First-principles data

According to DFT-r2SCAN, ordered ZnSe0.75S0.25 (space group R3m) (remark: signs depend on the cell's orientation) has a Pockels tensor component r33 of -2.65 pm/V, a Pockels tensor component r22 of -1.86 pm/V, a Pockels tensor component r51 of 1.28 pm/V and a Pockels tensor component r13 of 1.26 pm/V. According to DFT-r2SCAN, monoclinic Sm2MoO6 has an average on-site force constant of Sm of 216 N/m, an average on-site force constant of Mo of 781 N/m and an average on-site force constant of O of 215 N/m.